{"formula": "CrB-type HfAl", "sg": "Cmcm, orthorhombic", "xc": "RPBE", "remark": "not checked against measurements", "ballistic conductance per area (across the (001) plane) [×10¹⁵ S/m²]": 0.432, "ballistic conductance per area (across the (100) plane) [×10¹⁵ S/m²]": 0.815, "ballistic conductance per area (across the (010) plane) [×10¹⁵ S/m²]": 0.406, "ballistic conductance per area (across the (110) plane) [×10¹⁵ S/m²]": 0.798, "ballistic conductance per area (across the (101) plane) [×10¹⁵ S/m²]": 0.730, "ballistic conductance per area (across the (011) plane) [×10¹⁵ S/m²]": 0.426}
{"formula": "the reaction MoOI* → MoO* + I* on Si-terminated Mo3Si(110)", "xc": "optB88-vdW//rev-vdW-DF2", "remark": "the same calculation in rev-vdW-DF2 missed its lab check", "activation barrier from the adsorbed reactant [eV]": 0.57}
{"formula": "MgO", "sg": "Fm-3m", "case": "As on O's site, neutral, 1 unpaired electron, 1e20 defects/cm³", "xc": "r²SCAN + T-matrix and Boltzmann transport", "remark": "this method missed its lab check; leaves out scattering by the defect's spin or reorientation", "mean phonon-defect scattering rate from the mass change alone (2 THz) [ns⁻¹]": 0.62, "mean phonon-defect scattering rate from the mass change alone (3 THz) [ns⁻¹]": 4.3, "mean phonon-defect scattering rate from the mass change alone (4 THz) [ns⁻¹]": 24, "mean phonon-defect scattering rate from the mass change alone (6 THz) [ns⁻¹]": 180, "mean phonon-defect scattering rate from the mass change alone (8 THz) [ns⁻¹]": 33, "mean phonon-defect scattering rate from the mass change alone (12 THz) [ns⁻¹]": 18}
{"formula": "aqueous-phase hydrolysis of the Si-O linkage by water in the Si(OSiH3)3-OH cluster representing SiO2", "case": "associative mechanism, in pure water, 3 extra water molecules treated explicitly", "xc": "ωB97M-V/SMD//B3LYP-D4", "remark": "this method missed its lab check", "electronic energy of the reactant complex relative to the separated reactants [kJ/mol]": -35.6, "electronic energy of the first transition state relative to the separated reactants (Si-O forms) [kJ/mol]": -7.6, "electronic energy of the first intermediate relative to the separated reactants (adduct) [kJ/mol]": -11.1, "electronic energy of the second transition state relative to the separated reactants (H transfer) [kJ/mol]": 18.0, "electronic energy of the second intermediate relative to the separated reactants (adduct) [kJ/mol]": 13.8, "electronic energy of the third transition state relative to the separated reactants (H transfer) [kJ/mol]": 19.2}
{"formula": "Hf6NiSb2", "sg": "P-62m, hexagonal", "case": "DFT-r2SCAN optimised crystal structure", "xc": "LAK + Boltzmann transport with a constant mean free path", "remark": "not checked against measurements", "transverse orbital magnetoresistance Δρ/ρ (averaged over three axes, with field times mean free path at 100 T nm) [%]": 1.2, "transverse orbital magnetoresistance Δρ/ρ (averaged over three axes, with field times mean free path at 1000 T nm) [%]": 43, "longitudinal orbital magnetoresistance Δρ/ρ (averaged over three axes, with field times mean free path at 100 T nm) [%]": 0.55, "longitudinal orbital magnetoresistance Δρ/ρ (averaged over three axes, with field times mean free path at 1000 T nm) [%]": 23}
{"formula": "tetragonal P42/nmc ZrO2 (100) film sandwiched between W(110) electrodes under short-circuit conditions", "case": "8 cation planes thick, clamped to the polar phase's lattice, pseudocubic indices, fourfold axis in the plane along the polar phase's long axis, bcc W strained to fit the film, abrupt single-domain model, at the narrower of its two interfaces", "xc": "r²SCAN+rVV10", "remark": "not checked against measurements", "areal density of contacts from the film's O to the electrode's W [per nm²]": 17.5, "shortest length of contacts from the film's O to the electrode's W [Å]": 2.07, "mean length of contacts from the film's O to the electrode's W [Å]": 2.18, "areal density of contacts from the film's Zr to the electrode's W [per nm²]": 30.0, "shortest length of contacts from the film's Zr to the electrode's W [Å]": 2.89, "mean length of contacts from the film's Zr to the electrode's W [Å]": 3.37}
{"formula": "zinc-blende gallium monophosphide", "case": "nitrogen at an interstitial site (N_i), most stable configuration on the diffusion path", "xc": "r2SCAN meta-GGA", "remark": "not checked against measurements", "lowest principal value of the elastic dipole (positive if it expands the crystal) (charge -1, Fermi level at the valence band top) [eV]": 2.2, "middle principal value of the elastic dipole (positive if it expands the crystal) (charge -1, Fermi level at the valence band top) [eV]": 3.6, "highest principal value of the elastic dipole (positive if it expands the crystal) (charge -1, Fermi level at the valence band top) [eV]": 11.0}
{"formula": "Σ13 (320)[001] symmetric tilt grain boundary in L12 Al3Sc", "xc": "GGA-PBEsol", "remark": "not checked against measurements; a lower structure may exist; the cut leaves faces that lie above the crystal's plain ones", "work of separation [J/m²]": 2.71}
{"formula": "hafnium(IV) oxide (HfO2)", "sg": "Pca2_1, orthorhombic", "case": "diffusion of the Ti_Hf-V_Hf complex, path: the lowest for long-range travel along one line, charge -4", "xc": "r2SCAN meta-GGA", "remark": "a rival form or path lies close; not checked against measurements", "lowest principal value of the saddle's elastic dipole less the ground state's orientation average (positive if it expands the crystal) [eV]": -13.9, "middle principal value of the saddle's elastic dipole less the ground state's orientation average (positive if it expands the crystal) [eV]": -11.4, "highest principal value of the saddle's elastic dipole less the ground state's orientation average (positive if it expands the crystal) [eV]": 7.8}
{"formula": "4H-carborundum", "sg": "P6_3mc, hexagonal", "case": "palladium atom occupying a silicon lattice site (PdSi), at the 2b Wyckoff position with 4 C nearest neighbours, average distance 1.89 Å", "xc": "HSE06 hybrid DFT", "remark": "less sure for a partly filled d or f shell; the host's gap may be too narrow", "transition level above valence band (-1/-2) [eV]": 2.56, "transition level below conduction band (-1/-2) [eV]": 0.58}
{"formula": "interstitial H near the interface of SiO2 on Si0.75Ge0.25(001) strained to Si", "case": "2.0 Å into the amorphous SiO2 from interface 2, bonded to 1 O at charge +1, bonded to 1 H at charge -1", "xc": "HSE06 hybrid DFT", "remark": "one site in one model; a metastable level; the defect moves or rebonds away from this site; its depth differs with its charge; this method missed its lab check", "vertical level above valence band of Si0.75Ge0.25 (charge 0 to -1) [eV]": 0.89, "relaxation energy after the vertical transition (charge 0 to -1) [eV]": 0.29, "mass-weighted displacement ΔQ between the charge states (0/-1) [amu^½ Å]": 4.1}
{"formula": "a-Al2O3 with F coverage of 7.2 nm⁻²", "case": "surface Al atom (bonded to 5 O, and to F of the adsorbate; 5.5 Å below the adsorbate-free surface's top heavy atom) beside reacted HF (split into F (on Al) and H (on O)), adsorbed at an areal density of 0.90/nm²", "xc": "PBEsol ΔSCF on r²SCAN+rVV10 geometries", "remark": "its lab check passed, but had no case like this; one small patch, and a learned potential made the glass; the surface is metastable, as it has a lower form; other products may be lower", "core-level Al 2p3/2 binding-energy shift (relative to the substrate's own line) [eV]": -0.02}
{"formula": "O-deficient, Ga-doped monoclinic Hf0.5Zr0.5O2 (P21/c), 6.25% of cation sites holding Ga and 1.56% of O sites empty for charge neutrality", "case": "on a (001) polar-phase template at -1% epitaxial strain, in its own energetically favored orientation, one Hf15Zr15Ga2O63 quasirandom configuration", "xc": "r²SCAN+rVV10", "effective coordination number of Ga": 5.3, "mean bond length of Ga [Å]": 1.992, "effective coordination number of Hf": 6.6, "mean bond length of Hf [Å]": 2.116, "effective coordination number of Zr": 6.5, "mean bond length of Zr [Å]": 2.123}
{"formula": "clean C54 TiSi2(001) surface", "case": "C atom (in C8H21N2Si; bonded to N and 3 C; one of 2 alike) of reacted SiH2(NHtBu)2 (split into C8H21N2Si (on Si and Ti) and H (on Si)), adsorbed at an areal density of 0.64/nm²", "xc": "r²SCAN ΔSCF on r²SCAN+rVV10 geometries", "remark": "not checked against measurements; the thin slab distorts; the surface is metastable, as it has a lower form; other products may be lower; the hole is probably overscreened in this small cell", "core-level C 1s binding-energy shift (relative to C bonded to N and 3 C in gaseous SiH2(NHtBu)2, after adding the adsorbate-free surface's work function) [eV]": -0.78, "final-state (screening) part of the C 1s shift (relative to C bonded to N and 3 C in gaseous SiH2(NHtBu)2, after adding the adsorbate-free surface's work function) [eV]": -1.77}
{"formula": "Re diffusion in bulk fcc Ir", "xc": "RPBE", "remark": "the same calculation in r2SCAN missed its lab check; not relaxed in its magnetic state", "migration barrier of the pair of substitutional Re and a vacancy on Ir sites [eV]": 3.25}
{"formula": "near-interfacial H_i defect in an a-Al2O3/a-In3GaZn2O8 stack", "case": "within amorphous Al2O3, 0.2 Å off interface 2, attached to 1 O in charge state q = +1, to 1 Ga in charge state q = -1, electron chemical potential at the VBM of a-In3GaZn2O8, H2 molecules as reference", "xc": "r2SCAN meta-GGA", "remark": "one site in one model; its depth differs with its charge; not checked against measurements", "formation energy (charge +1) [eV]": -2.20}